At the PET-MAD-S 1.6 (machine-learned potential) level, HfNbCSi (Pmn21) shows a shear modulus (VRH average) of 100.5 GPa, an isotropic Young's modulus in the Voigt–Reuss–Hill (VRH) scheme of 249.9 GPa, a Voigt-Reuss-Hill Poisson ratio ν_VRH of 0.243, an isotropic aggregate VP of 5.884 km s⁻¹, a transverse wave speed cT in a polycrystalline solid of 3.428 km s⁻¹ and a Debye temperature ΘD from the average sound velocity of 457.8 K. At the LDA level, GeBi2Se4 (R3m) shows a shear modulus (VRH average) of 15.72 GPa, an isotropic Young's modulus in the Voigt–Reuss–Hill (VRH) scheme of 41.67 GPa, an elastic stiffness constant C11 of 82.33 GPa, an elastic stiffness constant C12 of 30.28 GPa, an elastic stiffness constant C13 of 23.00 GPa and an elastic stiffness constant C33 of 51.79 GPa.